Simulation summary

Within r2SCAN meta-GGA, monoclinic Sc$_{6}$AsSe$_{5}$ (C2/m) is found to have an incompressibility of 84 GPa. Within r2SCAN+rVV10, monoclinic Pb$_{2}$SiS$_{4}$ (P2$_{1}$/c) is found to have an incompressibility of 22 GPa. rhombohedral RbCuO (R-3c) was studied in r2SCAN+U, where its incompressibility equals 23 GPa. Within r2SCAN meta-GGA, rhombohedral Zr$_{2}$Nb$_{3}$C$_{4}$O (R-3m) is found to have an incompressibility of 259 GPa. NiPt3S4 (P42/m) was studied in r2SCAN meta-GGA, where its incompressibility equals 157 GPa. Within r2SCAN meta-GGA, magnesiochromite (MgCr$_{2}$O$_{4}$) is found to have an incompressibility of 188 GPa. When MgCr2O4 (Fd-3m) is measured, the bulk modulus is 189 GPa (spinel). Hf3Pd (Cmcm) was studied in r2SCAN meta-GGA, where its incompressibility equals 127 GPa. Within r2SCAN meta-GGA, monoclinic Cu$_{3}$PSe$_{3}$S (Cm) is found to have an incompressibility of 76 GPa. Within r2SCAN+rVV10, monoclinic Cs$_{5}$SnBiP$_{2}$ (P2$_{1}$/c) is found to have an incompressibility of 16 GPa. monoclinic LuMn$_{4}$CuBe$_{9}$As$_{10}$ (Cm) was studied in r2SCAN meta-GGA, where its incompressibility equals 86 GPa. tetragonal MgBeO$_{2}$ (I-42d) was studied in r2SCAN+rVV10, where its incompressibility equals 166 GPa. Within r2SCAN meta-GGA, rhombohedral ScHf$_{2}$ZrC$_{3}$N (R3m) is found to have an incompressibility of 226 GPa.